Within scalar-relativistic PBE0, the Cd–Cs pair (neutral atoms, isolated) (most stable electronic state found within the spin-unrestricted approach) (remark: unlike r2SCAN's) is found to have a net number of unpaired electrons at 0.5 Å of 1.
Within scalar-relativistic ωB97M-V, the Mg–Au pair (neutral atoms, isolated) (most stable electronic state found within the spin-unrestricted approach) (remark: unlike r2SCAN's) is found to have a net number of unpaired electrons at 0.45 Å of 1, a net number of unpaired electrons at 0.7 Å of 1 and a net number of unpaired electrons at 1.1 Å of 1.
Within scalar-relativistic ωB97M-V, an isolated Tl⁰–Tl⁰ atom pair (most stable electronic state found within the spin-unrestricted approach) (remark: unlike r2SCAN's) is found to have a net number of unpaired electrons at 0.6 Å of 4.
the Mo–Te pair (neutral atoms, isolated) (most stable electronic state found within the spin-unrestricted approach) was studied in scalar-relativistic ωB97M-V (remark: unlike r2SCAN's), where its net number of unpaired electrons at 1.5 Å equals 2, its net number of unpaired electrons at 1.6 Å equals 2, its net number of unpaired electrons at 1.8 Å equals 2 and its net number of unpaired electrons at 2 Å equals 2.
Within scalar-relativistic LDA, the Mg–Ge pair (neutral atoms, isolated) (most stable electronic state found within the spin-unrestricted approach) (remark: unlike r2SCAN's) is found to have a net number of unpaired electrons at 0.9 Å of 0.00.
an isolated pair of neutral S and Zr atoms (lowest electronic state found, spin-unrestricted) was studied in scalar-relativistic CCSD(T) (remark: unlike r2SCAN's), where its net number of unpaired electrons at 1.3 Å equals 2, its net number of unpaired electrons at 1.4 Å equals 0.00, its net number of unpaired electrons at 1.5 Å equals 0.00, its net number of unpaired electrons at 1.6 Å equals 0.00, its net number of unpaired electrons at 1.8 Å equals 0.00 and its net number of unpaired electrons at 2 Å equals 0.00.
the Ca–Mo pair (neutral atoms, isolated) (most stable electronic state found within the spin-unrestricted approach) was studied in scalar-relativistic LDA (remark: unlike r2SCAN's), where its net number of unpaired electrons at 1.3 Å equals 2, its net number of unpaired electrons at 1.4 Å equals 2, its net number of unpaired electrons at 1.5 Å equals 2, its net number of unpaired electrons at 1.6 Å equals 2 and its net number of unpaired electrons at 1.8 Å equals 2.
the Ar–Se pair (neutral atoms, isolated) (most stable electronic state found within the spin-unrestricted approach) was studied in scalar-relativistic r2SCAN, where its net number of unpaired electrons at 1.8 Å equals 0.00, its net number of unpaired electrons at 2 Å equals 0.00, its net number of unpaired electrons at 2.2 Å equals 0.00, its net number of unpaired electrons at 2.4 Å equals 2, its net number of unpaired electrons at 2.6 Å equals 2 and its net number of unpaired electrons at 2.8 Å equals 2.
an isolated pair of neutral Tc and Hg atoms (lowest electronic state found, spin-unrestricted) was studied in scalar-relativistic r2SCAN, where its net number of unpaired electrons at 1 Å equals 3, its net number of unpaired electrons at 1.1 Å equals 3, its net number of unpaired electrons at 1.2 Å equals 3, its net number of unpaired electrons at 1.3 Å equals 3, its net number of unpaired electrons at 1.4 Å equals 3 and its net number of unpaired electrons at 1.5 Å equals 3.
Within scalar-relativistic r2SCAN, the I–Pt pair (neutral atoms, isolated) (most stable electronic state found within the spin-unrestricted approach) is found to have a net number of unpaired electrons at 0.4 Å of 1, a net number of unpaired electrons at 0.45 Å of 1, a net number of unpaired electrons at 0.5 Å of 1, a net number of unpaired electrons at 0.6 Å of 3, a net number of unpaired electrons at 0.7 Å of 1 and a net number of unpaired electrons at 0.8 Å of 1.
Within scalar-relativistic LDA, the Cr–Pb pair (neutral atoms, isolated) (most stable electronic state found within the spin-unrestricted approach) (remark: unlike r2SCAN's) is found to have a net number of unpaired electrons at 1.2 Å of 0.00, a net number of unpaired electrons at 1.3 Å of 2, a net number of unpaired electrons at 1.4 Å of 2 and a net number of unpaired electrons at 1.5 Å of 2.
Within scalar-relativistic LDA, the P–Ar pair (neutral atoms, isolated) (most stable electronic state found within the spin-unrestricted approach) (remark: unlike r2SCAN's) is found to have a net number of unpaired electrons at 0.15 Å of 1 and a net number of unpaired electrons at 0.9 Å of 1.
the N–Ar pair (neutral atoms, isolated) (most stable electronic state found within the spin-unrestricted approach) was studied in scalar-relativistic r2SCAN, where its net number of unpaired electrons at 0.1 Å equals 1, its net number of unpaired electrons at 0.125 Å equals 1, its net number of unpaired electrons at 0.15 Å equals 1, its net number of unpaired electrons at 0.2 Å equals 1, its net number of unpaired electrons at 0.25 Å equals 1 and its net number of unpaired electrons at 0.3 Å equals 1.
Within scalar-relativistic r2SCAN, an isolated pair of neutral Te and W atoms (lowest electronic state found, spin-unrestricted) (remark: spin-contaminated, so the true ground state's may differ) is found to have a net number of unpaired electrons at 0.45 Å of 0.00, a net number of unpaired electrons at 1.6 Å of 0.00, a net number of unpaired electrons at 1.8 Å of 0.00 and a net number of unpaired electrons at 2 Å of 0.00.
Within scalar-relativistic r2SCAN, the N–Cu pair (neutral atoms, isolated) (most stable electronic state found within the spin-unrestricted approach) is found to have a net number of unpaired electrons at 1.5 Å of 2.
Within scalar-relativistic PBE0, the Zn–Y pair (neutral atoms, isolated) (most stable electronic state found within the spin-unrestricted approach) (remark: unlike r2SCAN's) is found to have a net number of unpaired electrons at 0.25 Å of 1, a net number of unpaired electrons at 0.6 Å of 3, a net number of unpaired electrons at 1.3 Å of 1, a net number of unpaired electrons at 1.4 Å of 1 and a net number of unpaired electrons at 2.6 Å of 1.
the Ni–Sb pair (neutral atoms, isolated) (most stable electronic state found within the spin-unrestricted approach) was studied in scalar-relativistic Hartree-Fock (remark: unlike r2SCAN's), where its net number of unpaired electrons at 1.5 Å equals 3, its net number of unpaired electrons at 1.6 Å equals 3, its net number of unpaired electrons at 1.8 Å equals 3, its net number of unpaired electrons at 2 Å equals 3 and its net number of unpaired electrons at 2.2 Å equals 5.
Within scalar-relativistic r2SCAN, the He–Pd pair (neutral atoms, isolated) (most stable electronic state found within the spin-unrestricted approach) is found to have a net number of unpaired electrons at 0.3 Å of 0.00, a net number of unpaired electrons at 0.35 Å of 0.00, a net number of unpaired electrons at 0.4 Å of 0.00, a net number of unpaired electrons at 0.45 Å of 0.00, a net number of unpaired electrons at 0.5 Å of 0.00 and a net number of unpaired electrons at 0.6 Å of 0.00.
Within scalar-relativistic MP2, the Cr–Lu pair (neutral atoms, isolated) (most stable electronic state found within the spin-unrestricted approach) (remark: less sure, as one determinant describes the pair poorly; unlike r2SCAN's) is found to have a net number of unpaired electrons at 1.6 Å of 1 and a net number of unpaired electrons at 2 Å of 1.
the Cs–Hf pair (neutral atoms, isolated) (most stable electronic state found within the spin-unrestricted approach) was studied in scalar-relativistic Hartree-Fock (remark: unlike r2SCAN's), where its net number of unpaired electrons at 1.6 Å equals 5.
Within scalar-relativistic PBE0, the Co–Se pair (neutral atoms, isolated) (most stable electronic state found within the spin-unrestricted approach) (remark: unlike r2SCAN's) is found to have a net number of unpaired electrons at 0.4 Å of 1 and a net number of unpaired electrons at 1.3 Å of 3.
Within scalar-relativistic ωB97M-V, the Ca–Sn pair (neutral atoms, isolated) (most stable electronic state found within the spin-unrestricted approach) (remark: unlike r2SCAN's) is found to have a net number of unpaired electrons at 0.9 Å of 2 and a net number of unpaired electrons at 2 Å of 0.00.
the F–Sc pair (neutral atoms, isolated) (most stable electronic state found within the spin-unrestricted approach) was studied in scalar-relativistic ωB97M-V (remark: unlike r2SCAN's), where its net number of unpaired electrons at 0.9 Å equals 0.00 and its net number of unpaired electrons at 1 Å equals 0.00.
the Ar–Ca pair (neutral atoms, isolated) (most stable electronic state found within the spin-unrestricted approach) was studied in scalar-relativistic r2SCAN (remark: spin-contaminated, so the true ground state's may differ), where its net number of unpaired electrons at 0.2 Å equals 2, its net number of unpaired electrons at 0.5 Å equals 0.00, its net number of unpaired electrons at 0.7 Å equals 0.00 and its net number of unpaired electrons at 1 Å equals 2.
Within scalar-relativistic MP2, the Mn–Co pair (neutral atoms, isolated) (most stable electronic state found within the spin-unrestricted approach) (remark: less sure, as one determinant describes the pair poorly; unlike r2SCAN's) is found to have a net number of unpaired electrons at 1.4 Å of 0.00, a net number of unpaired electrons at 1.5 Å of 2, a net number of unpaired electrons at 1.6 Å of 2 and a net number of unpaired electrons at 1.8 Å of 4.
Within scalar-relativistic LDA, the O–Fe pair (neutral atoms, isolated) (most stable electronic state found within the spin-unrestricted approach) (remark: unlike r2SCAN's) is found to have a net number of unpaired electrons at 0.45 Å of 0.00, a net number of unpaired electrons at 0.5 Å of 0.00, a net number of unpaired electrons at 0.6 Å of 0.00, a net number of unpaired electrons at 0.7 Å of 0.00, a net number of unpaired electrons at 0.8 Å of 0.00 and a net number of unpaired electrons at 1.1 Å of 0.00.
Within scalar-relativistic r2SCAN, the Rb–Lu pair (neutral atoms, isolated) (most stable electronic state found within the spin-unrestricted approach) (remark: spin-contaminated, so the true ground state's may differ) is found to have a net number of unpaired electrons at 1.2 Å of 0.00, a net number of unpaired electrons at 1.3 Å of 0.00, a net number of unpaired electrons at 1.4 Å of 0.00 and a net number of unpaired electrons at 1.5 Å of 0.00.
an isolated pair of neutral Ni and Cd atoms (lowest electronic state found, spin-unrestricted) was studied in scalar-relativistic MP2 (remark: unlike r2SCAN's), where its net number of unpaired electrons at 1.8 Å equals 2 and its net number of unpaired electrons at 2.2 Å equals 0.00.
Within scalar-relativistic Hartree-Fock, the N–Sc pair (neutral atoms, isolated) (most stable electronic state found within the spin-unrestricted approach) (remark: unlike r2SCAN's) is found to have a net number of unpaired electrons at 0.125 Å of 2, a net number of unpaired electrons at 0.15 Å of 2, a net number of unpaired electrons at 0.2 Å of 2, a net number of unpaired electrons at 0.25 Å of 2, a net number of unpaired electrons at 0.3 Å of 2 and a net number of unpaired electrons at 0.35 Å of 2.
the N–Ir pair (neutral atoms, isolated) (most stable electronic state found within the spin-unrestricted approach) was studied in scalar-relativistic r2SCAN, where its net number of unpaired electrons at 0.5 Å equals 2, its net number of unpaired electrons at 0.6 Å equals 2, its net number of unpaired electrons at 0.7 Å equals 0.00, its net number of unpaired electrons at 0.8 Å equals 0.00, its net number of unpaired electrons at 0.9 Å equals 0.00 and its net number of unpaired electrons at 1 Å equals 0.00.
the Pd–Hf pair (neutral atoms, isolated) (most stable electronic state found within the spin-unrestricted approach) was studied in scalar-relativistic CCSD(T) (remark: unlike r2SCAN's), where its net number of unpaired electrons at 1.4 Å equals 0.00, its net number of unpaired electrons at 1.5 Å equals 0.00, its net number of unpaired electrons at 1.6 Å equals 0.00, its net number of unpaired electrons at 1.8 Å equals 0.00, its net number of unpaired electrons at 2 Å equals 0.00 and its net number of unpaired electrons at 2.2 Å equals 0.00.
Within scalar-relativistic r2SCAN, the Cd–La pair (neutral atoms, isolated) (most stable electronic state found within the spin-unrestricted approach) is found to have a net number of unpaired electrons at 2.8 Å of 3 and a net number of unpaired electrons at 3 Å of 3.